First-principles data

We ran r²SCAN on orthorhombic Au1 Pd2 Ti1 (space group No. 59) and found that its imaginary part of the interband dielectric function at 0.5 eV is 30, its imaginary part of the interband dielectric function at 0.75 eV is 26, its imaginary part of the interband dielectric function at 1 eV is 21, its imaginary part of the interband dielectric function at 1.25 eV is 23, its imaginary part of the interband dielectric function at 1.5 eV is 32 and its imaginary part of the interband dielectric function at 2 eV is 28.
We ran r²SCAN on orthorhombic Al1 Nb3 Ta2 (space group No. 65) and found that its imaginary part of the interband dielectric function at 3 eV is 13 and its imaginary part of the interband dielectric function at 5 eV is 15.
When orthorhombic Ag4 Al3 Sr2 (space group No. 69) is calculated with r²SCAN, the imaginary part of the interband dielectric function at 0.5 eV is 72, the imaginary part of the interband dielectric function at 0.75 eV is 54, the imaginary part of the interband dielectric function at 1 eV is 39, the imaginary part of the interband dielectric function at 1.25 eV is 26, the imaginary part of the interband dielectric function at 1.5 eV is 20 and the imaginary part of the interband dielectric function at 2 eV is 15.
When orthorhombic Al1 Sc1 Zn2 (space group No. 40) is calculated with r²SCAN, the imaginary part of the interband dielectric function at 3 eV is 12 and the imaginary part of the interband dielectric function at 5 eV is 11.
When orthorhombic Ru6 Sn1 Ti5 (space group No. 71) is calculated with r²SCAN, the imaginary part of the interband dielectric function at 0.5 eV is 7.7, the imaginary part of the interband dielectric function at 0.75 eV is 12, the imaginary part of the interband dielectric function at 1 eV is 16, the imaginary part of the interband dielectric function at 1.25 eV is 23, the imaginary part of the interband dielectric function at 1.5 eV is 36 and the imaginary part of the interband dielectric function at 2 eV is 33.
We ran r²SCAN on orthorhombic Ag1 Sn3 Y2 (space group No. 69) and found that its imaginary part of the interband dielectric function at 0.5 eV is 74, its imaginary part of the interband dielectric function at 0.75 eV is 61, its imaginary part of the interband dielectric function at 1 eV is 47, its imaginary part of the interband dielectric function at 1.25 eV is 40, its imaginary part of the interband dielectric function at 1.5 eV is 31 and its imaginary part of the interband dielectric function at 2 eV is 23.
We ran r²SCAN on tetragonal Ir1 Pt1 (space group No. 129) and found that its imaginary part of the interband dielectric function at 3 eV is 14 and its imaginary part of the interband dielectric function at 5 eV is 5.3.
When tetragonal Co1 Ir3 (space group No. 123) is calculated with r²SCAN, the imaginary part of the interband dielectric function at 3 eV is 17 and the imaginary part of the interband dielectric function at 5 eV is 6.6.